DFT results

compound  symmetry  method  calculated electronic band gap [eV]
Na2S  Pnma, no. 62  HSE06  3.2
Cd4BeSe5  I-4, no. 82  HSE06  1.9